First-principles data

low-density amorphous InGaZnO$_{4}$ (4.75 g/cm³), Zn atom (with a share of the trapped electrons; neighbours O at 1.95, 2.04 and 2.04 Å; nearest metal Ga at 2.55 Å; 1.67 Å from the defect) at an O vacancy (charge 0; the missing O was bonded to 1 Ga and 2 Zn; nearest metals Ga at 1.5 Å, Zn at 1.7 Å, Zn at 2.8 Å, In at 3.1 Å and Ga at 3.6 Å)
functional: LAK on r2SCAN geometries
remark: such values missed their lab check; a learned potential made the glass; the sign means little, as η is near 1
quadrupole coupling C_Q of ⁶⁷Zn: -19.7 MHz
field-gradient asymmetry η: 0.92